First-principles data

* YSc2Ag2 (Cmcm): r²SCAN energy of formation -0.20 eV per atom
* YZrAg6 (Pmm2): r²SCAN energy of formation -0.14 eV per atom
* Y4ScAs5 (I4/m): r²SCAN energy of formation -1.75 eV per atom
* KTmS2 (R-3m): r²SCAN energy of formation -2.19 eV per atom